Crystal	Space group	System	Functional	Result
Nb2Ag	P4/nmm, tetragonal	-	DFT-PBEsol	cell volume per atom 17.3 Å³ per atom
PtTa2Te6	C2/m, monoclinic	under 2 GPa pressure	rev-vdW-DF2	density of states within about 0.2 eV of the Fermi energy 0.401 states/eV per atom
Mg7Cd	P-6m2, hexagonal	-	DFT-r2SCAN	cell volume per atom 21.9 Å³ per atom
PtAgCuAl	Pmmm, orthorhombic	(001)-plane biaxial strain: +1.6%	DFT-r2SCAN	density of states within about 0.2 eV of the Fermi energy 0.346 states/eV per atom; mean magnitude of the group velocity on the Fermi surface 7.665 10⁵ m/s; elastic strain energy 5.090 meV per atom; average in-plane stress (tensile positive) 3.476 GPa
Ga4PBi3	P-43m, cubic	lattice fixed to that of Ga4AsBi3	DFT-PBEsol	R at 589 nm 42.65 %; real refractive index (589 nm) 3.793; extinction coefficient at 589 nm 1.866; real refractive index (193 nm) 0.783; extinction coefficient at 193 nm 2.080
CoNi2	P-3m1, trigonal	-	DFT-PBEsol	net magnetic moment μ 0.98 Bohr magnetons per atom
SrPd2Si2	P4/nmm, tetragonal	-	HISS	cell volume per atom 18.4 Å³ per atom
NaSrCoH6	F-43m, cubic	-	DFT-r2SCAN	electron effective mass m* 0.75 mₑ
CrGaAl2	I4/mmm	-	PET-OMat-S (machine-learned potential)	cell volume per atom 14.5 Å³ per atom
BaAgTeF	P4/nmm, tetragonal	lattice fixed to that of EuAgTeF	SOGGA	calculated minimum direct energy gap 1.438 eV
InSnCu2	P-3m1, trigonal	P-3m1 ordering, 25% unlike pairs	r²SCAN+SOC	density of states within about 0.4 eV of the Fermi energy 0.343 states/eV per atom
Pb2Mo2NO5	P4/mmm, tetragonal	-	DFT (LDA)	density of states within about 0.2 eV of the Fermi energy 0.273 states/eV per atom
BeHg2SSe2	Cmc2_1, orthorhombic	-	DFT-PBEsol	formation energy from the elements -0.41 eV per atom
Cu2GeS3	Imm2	+1.5% biaxial strain in the (100) plane	PET-OMAD-S (machine-learned potential)	elastic strain energy 3.345 meV per atom; average in-plane stress (tensile positive) 1.963 GPa
TiAg2Al	Fm-3m, cubic	lattice fixed to that of TiCu2Al	DFT-r2SCAN	compression modulus 302 GPa
Ba2SnI6	R-3m	-	DFT (LDA)	electron effective mass m* 0.46 mₑ